First-principles data

SevenNet-l3i5 (machine-learned potential) run on indium gallium zinc oxide (InGaZnO₄) [R3m], uniaxially strained by +1% along [11-20], zero transverse strain finished: energy relative to the unstrained cell = 0.847 meV/atom, uniaxial stress, positive in tension = 2.211 GPa
LAK run on Cs₂NaCrF₆ [Fm-3m] finished: calculated band gap = 3.7 eV
DFT (LDA) run on 2H-elemental silicon, (10-10)-plane biaxial strain: +1% finished: energy relative to the unstrained cell = 2.685 meV/atom, mean in-plane stress, positive in tension = 2.174 GPa
DFT (LDA) run on periclase (magnesium monoxide), uniaxially strained by -2.4% along [111], zero transverse strain finished: energy relative to the unstrained cell = 6.643 meV/atom, uniaxial stress, positive in tension = -9.443 GPa